{"compound": "NbCoPd", "space_group": "Imm2, #44", "method": "r2SCAN+rVV10", "density of states within about 0.2 eV of the Fermi level [states/eV per atom]": 0.621, "mean Fermi velocity [10⁵ m/s]": 3.093}